Simulation summary

## Hf₂PtS₆ (P3̄m1, no. 164), neutral Hf antisite on the Pt site, pure-element reservoirs, 36-atom supercell
SevenNet-0+D3(BJ) (machine-learned potential) results
formation enthalpy: -2.91 eV

## CoV (Pm-3m), (110) surface, 8.1 Å film
PBEsol results
specific surface energy: 2.43 J/m2